HSE predicts that tetragonal Pt2YGe2 (#129) (at 3 GPa) (remark: doubtful: the cell's symmetry or starting geometry may have kept it from a lower structure) has an atomic volume of 18 Å³/atom.
PET-OMat-S (machine-learned potential) predicts that orthorhombic Cu3Pt (#25) (-3% uniaxial strain along [010]) has an atomic volume of 13 Å³/atom.
MACE-MPA-0 (machine-learned potential) gives tetragonal Mn4YBaP4 (#123) (at 3 GPa) an atomic volume of 16 Å³/atom.
rigid-ion Morse (force field) gives Ca4ZnO5 (I4) an atomic volume of 13 Å³/atom.